Q: What does HSE06 give for N on O's site next to N on O's site in rutile GeO2 [P42/mnm] (charge +1, spin 1/2, about C1 symmetry, nucleus: Ge with 4 O at 1.78 to 1.91 Å and 2 N at 1.92 Å, 1.92 Å from the atom with the most spin) (remark: this charge is never the stable one; the isotropic part lacks core polarization)?
A: The isotropic component of the germanium-73 hyperfine tensor is 15.7 MHz and the anisotropic ⁷³Ge hyperfine coupling constant b (A∥ = a + 2b) is -0.68 MHz.

Q: What does DD-PBE0 on HSE06 geometries give for Ga on Ge's site next to a vacancy of Ge in diamond-cubic Ge [Fd-3m] (at the measured lattice, charge -2, spin 1/2, about Cs symmetry, nucleus: Ge with 4 Ge at 2.45 to 2.51 Å, 4.47 Å from the atom with the most spin, mean of 2 alike) (remark: probably depends on the cell's size; sensitive to the k-mesh; the isotropic part lacks core polarization)?
A: The isotropic component of the germanium-73 hyperfine tensor is -3.89 MHz and the anisotropic ⁷³Ge hyperfine coupling constant b (A∥ = a + 2b) is -0.76 MHz.